{"formula": "Sr2FeH6", "sg": "Fm-3m", "case": "neutral Fe interstitial, 36-atom cell, from the pure elements", "xc": "DFT-PBEsol", "remark": "doubtful: it includes the strain energy of another functional's geometry", "E_f [eV]": 2.53}
{"formula": "TiTaCN", "sg": "R3m", "xc": "DFT-PBEsol", "ΔH_f [eV per atom]": -1.22}
{"formula": "Ge (germanium)", "xc": "GFN1-xTB (tight binding)", "bulk modulus K [GPa]": 69, "expt.": "bulk modulus 77.2 GPa (diamond, 298 K)"}
{"formula": "copper nickel telluride CuNiTe2", "case": "(10-10) slab, thickness ~7 Å, S replacing the outermost Te atoms", "xc": "DFT-PBE", "WF [eV]": 5.29}